DFT results

formula & system & theory & remark & result \\
\hline
Si vacancy near the interface of nitrided SiO2 on the polar faces of 4H-SiC & 3.8 Å into the 4H-SiC from interface 2, the C face, (000-1), of 4H-SiC against nitrided SiO2, at a site bonded to 4 C & hybrid DFT (HSE06) & one site in one model; the defect moves or rebonds away from this site; its rebonding leaves an atom further out short of a bond; this method missed its lab check; includes rebonding & mass-weighted displacement ΔQ between the charge states (+1/-1) 9.8 amu^½ Å \\
perovskite SrZrO3 with 2 substitutional Gd_Sr and 1 V_Sr in 8 formula units & lowest-energy config. found, stress = 0, SG Pm, pseudocubic a ≤ b ≤ c, single domain, 0 K, const. strain & r2SCAN+rVV10 with PBEsol's Born charges and ε∞ & not checked against measurements & permittivity between fields of ±1 MV/cm (along a) 31.6; polarization induced by 1 MV/cm (along a, in the stiffer sense) 2.70 μC/cm²; energy density stored at 1 MV/cm (along a, in the stiffer sense) 1.36 J/cm³; polarization induced by 1 MV/cm (along a, in the softer sense) 2.72 μC/cm²; energy density stored at 1 MV/cm (along a, in the softer sense) 1.35 J/cm³ \\
wurtzite AlN & Ag-on-Al substitution, M_tot = 1 μ_B at q = -1, M_tot = 0 μ_B at q = -2 & hybrid DFT (HSE06) & - & mass-weighted displacement ΔQ between the charge states (-1/-2) 1.93 amu^½ Å; largest displacement of an atom between the charge states (-1/-2) 0.23 Å \\
a shorted capacitor of polar (Pca21) ZrO2 (001) between N-ended ZrN(111) electrodes & 8 cation planes thick, rock-salt ZrN strained to fit the film, single domain, polarization counted from cubic fluorite & LDA on r2SCAN+rVV10 geometries & not checked against measurements; the electrode is strained by up to 6.2%; an electrode reconstructed; an interface reacted & out-of-plane electric field in the film (negative if it opposes the polarization) -3.2 MV/cm \\